amorphous InGaZnO4, O atom (of a hydroxyl; neighbours Ga at 1.97 Å (which has 5 O), Ga at 2.09 Å (5 O), Zn at 2.35 Å (5 O); H at 0.971 Å; 0.97 Å from the defect) at interstitial H (charge -1; as a hydroxyl; nearest metals Ga at 2.5 Å, Ga at 2.5 Å, Ga at 2.8 Å, Ga at 2.9 Å and In at 3.0 Å); r2SCAN meta-GGA (remark: not checked against measurements; a learned potential made the glass; metals trap two of the electrons, and in HSE06 such forms are almost never as stable as charge +1; includes a lasting rearrangement of the glass; without the cell's charged background, about 0.2 eV higher per unit of positive charge; with the core hole its sign may differ); initial-state O 1s binding-energy shift (relative to its element's mean in the defect-free film) 0.46 eV; initial-state O 1s binding-energy shift (relative to the same atom without the defect) 0.80 eV